Computed values

- Ti4MnRu3 [P4/mmm], (104)-oriented surface: r²SCAN work function 4.50 eV